First-principles data

* one Se atom on free-standing monolayer h-BN with a divacancy, at the transition state for passing through: r²SCAN+rVV10 (remark: bonds of the sheet break open) distance from the centre plane of the sheet 0.00 Å, AIM atomic charge q(Se) -0.15 e, magnetic moment in the PAW sphere of Se 0.00 μB, shortest distance between the guest Se and the B atoms of the sheet 1.95 Å, shortest distance between the guest Se and the N atoms of the sheet 2.02 Å, maximum atomic displacement in the sheet 0.61 Å
* one Y atom on free-standing graphene with a divacancy whose 4 rim atoms are replaced by N, where it lands: r²SCAN+rVV10 (remark: this method missed its lab check) absolute out-of-plane displacement from the sheet mid-plane 1.11 Å
* one Li atom on free-standing pristine graphene, at 6% biaxial tension, at the transition state for passing through: r²SCAN+rVV10 absolute out-of-plane displacement from the sheet mid-plane 0.00 Å, Bader partial charge of lithium 0.81 e, shortest Li–C interatomic distance 1.65 Å, sheet deformation energy 1.60 eV
* one Cd atom on a perfect, vacancy-free 1H-WSe2 ML sheet (freestanding), at the transition state for passing through: r²SCAN+rVV10 absolute out-of-plane displacement from the sheet mid-plane 0.87 Å, Bader partial charge of cadmium 0.47 e, Hirshfeld-partitioned spin magnetization on Cd 0.10 μ_B, total magnetisation 0 μ_B, shortest Cd–Se interatomic distance 2.40 Å, shortest Cd–W interatomic distance 2.61 Å
* one Mo atom on a perfect, vacancy-free 1H-MoSe2 ML sheet (freestanding), where it lands: r²SCAN+rVV10 (remark: this method missed its lab check) absolute out-of-plane displacement from the sheet mid-plane 3.53 Å
* single Pd atom on freestanding graphene containing a 21.8° tilt grain boundary composed of 5-7 rings, where it lands: r²SCAN+rVV10 (remark: this method missed its lab check) absolute out-of-plane displacement from the sheet mid-plane 2.03 Å
* one Cr adatom on unsupported graphene with a double vacancy whose 4 dangling bonds are each capped by one H, where it lands: r²SCAN+rVV10 (remark: this method missed its lab check) absolute out-of-plane displacement from the sheet mid-plane 2.36 Å
* one Pd atom on free-standing monolayer 1H-MoS2 with three empty S columns about one ring, at the transition state for passing through: r²SCAN+rVV10 absolute out-of-plane displacement from the sheet mid-plane 0.00 Å, Bader partial charge of palladium -0.72 e, Hirshfeld-partitioned spin magnetization on Pd 0.08 μ_B, total magnetisation 2 μ_B, shortest Pd–Mo interatomic distance 2.42 Å, sheet deformation energy 2.46 eV
* one Sr atom on a perfect, vacancy-free 1H-NbS2 ML sheet (freestanding), where it lands: rev-vdW-DF2 (remark: the same calculation in r2SCAN+rVV10 missed its lab check) absolute out-of-plane displacement from the sheet mid-plane 3.40 Å
* one Cd atom on free-standing monolayer 1H-TaS2 with one Ta vacancy, where it lands: rev-vdW-DF2 (remark: the same calculation in r2SCAN+rVV10 missed its lab check) absolute out-of-plane displacement from the sheet mid-plane 0.07 Å
* one Cs atom on free-standing pristine monolayer 1H-TaS2, where it lands: rev-vdW-DF2 (remark: the same calculation in r2SCAN+rVV10 missed its lab check) absolute out-of-plane displacement from the sheet mid-plane 4.29 Å
* single Ni atom on free-standing monolayer 1H-MoS2 with a single Mo vacancy, where it lands: r²SCAN+rVV10 (remark: this method missed its lab check) absolute out-of-plane displacement from the sheet mid-plane 0.22 Å
* one Hf atom on free-standing pristine monolayer 1H-NbS2, where it lands: rev-vdW-DF2 (remark: the same calculation in r2SCAN+rVV10 missed its lab check) absolute out-of-plane displacement from the sheet mid-plane 2.46 Å
* one Li atom on free-standing pristine monolayer 1H-MoS2, at 2% biaxial tension, at the transition state for passing through: r²SCAN+rVV10 (remark: the saddle is unconfirmed) absolute out-of-plane displacement from the sheet mid-plane 0.30 Å, Bader partial charge of lithium 0.81 e, shortest Li–Mo interatomic distance 2.23 Å, shortest Li–S interatomic distance 2.25 Å, sheet deformation energy 2.61 eV
* pristine free-standing hexagonal SiO2 bilayer with one Ar atom on it, in its well within the opening: r²SCAN+rVV10 distance from the centre plane of the sheet 0.00 Å, AIM atomic charge q(Ar) -0.01 e, shortest distance between the guest Ar and the O atoms of the sheet 3.09 Å, shortest distance between the guest Ar and the Si atoms of the sheet 3.45 Å, pore widening, taken as the average in-plane shift of the nearest atoms away from the guest 0.01 Å, maximum atomic displacement in the sheet 0.06 Å
* one Ga atom on a free-standing 1H-NbS2 monolayer with a top-bottom S vacancy pair at the closest possible separation, at the transition state for passing through: rev-vdW-DF2 absolute out-of-plane displacement from the sheet mid-plane 0.40 Å, Bader partial charge of gallium -0.14 e, Hirshfeld-partitioned spin magnetization on Ga 0.00 μ_B, total magnetisation 0 μ_B, shortest Ga–Nb interatomic distance 2.52 Å, sheet deformation energy 1.91 eV
* one ruthenium atom on free-standing monolayer 1H-MoS2 with a vacancy of one molybdenum and all its six sulfur neighbours, where it lands: r²SCAN+rVV10 (remark: this method missed its lab check) absolute out-of-plane displacement from the sheet mid-plane 0.00 Å
* one Pt atom on free-standing monolayer h-BN with a four-atom hole (one N and its three neighbours) whose 6 rim atoms each carry one H, at the transition state for passing through: r²SCAN+rVV10 absolute out-of-plane displacement from the sheet mid-plane 0.13 Å, Bader partial charge of platinum -0.16 e, Hirshfeld-partitioned spin magnetization on Pt 0.00 μ_B, total magnetisation 0 μ_B, shortest Pt–N interatomic distance 2.05 Å, sheet deformation energy 1.11 eV
* W adatom on free-standing DV-graphene with 4 rim C atoms exchanged for O, at its deepest site: r²SCAN+rVV10 (remark: a lower state that displaces an atom of the sheet isn't counted) absolute out-of-plane displacement from the sheet mid-plane 0.24 Å, Bader partial charge of tungsten 1.83 e, Hirshfeld-partitioned spin magnetization on W 1.73 μ_B, total magnetisation 2 μ_B, shortest W–O interatomic distance 1.93 Å, shortest W–C interatomic distance 2.15 Å
* one Ne atom on free-standing pristine hexagonal bilayer SiO2, in its well within the opening: r²SCAN+rVV10 distance from the centre plane of the sheet 0.00 Å, AIM atomic charge q(Ne) -0.02 e, shortest distance between the guest Ne and the O atoms of the sheet 3.05 Å, shortest distance between the guest Ne and the Si atoms of the sheet 3.44 Å, pore widening, taken as the average in-plane shift of the nearest atoms away from the guest 0.00 Å, maximum atomic displacement in the sheet 0.02 Å
* isolated Au atom on a suspended pristine 1T-HfS2 monolayer, where it lands: r²SCAN+rVV10 (remark: this method missed its lab check) absolute out-of-plane displacement from the sheet mid-plane 2.02 Å
* isolated Ti atom on a suspended pristine 1T-PtS2 monolayer, at its deepest site: r²SCAN+rVV10 absolute out-of-plane displacement from the sheet mid-plane 0.39 Å, Bader partial charge of titanium 1.81 e, Hirshfeld-partitioned spin magnetization on Ti 0.00 μ_B, total magnetisation 0 μ_B, shortest Ti–S interatomic distance 2.31 Å, shortest Ti–Pt interatomic distance 2.42 Å
* Ti adatom on free-standing 1H-phase MoS2 monolayer under 4% biaxial tension with a top-face and a bottom-face S vacancy placed as close as possible, at the transition state for passing through: r²SCAN+rVV10 absolute out-of-plane displacement from the sheet mid-plane 0.35 Å, Bader partial charge of titanium 0.88 e, Hirshfeld-partitioned spin magnetization on Ti 0.29 μ_B, total magnetisation 0 μ_B, shortest Ti–Mo interatomic distance 2.18 Å, shortest Ti–S interatomic distance 2.56 Å
* single Ag adatom on free-standing monolayer h-BN with one B monovacancy under 2% biaxial tensile strain, at the transition state for passing through: r²SCAN+rVV10 absolute out-of-plane displacement from the sheet mid-plane 0.58 Å, Bader partial charge of silver 0.89 e, Hirshfeld-partitioned spin magnetization on Ag 0.00 μ_B, total magnetisation 0 μ_B, shortest Ag–N interatomic distance 1.93 Å, shortest Ag–B interatomic distance 2.48 Å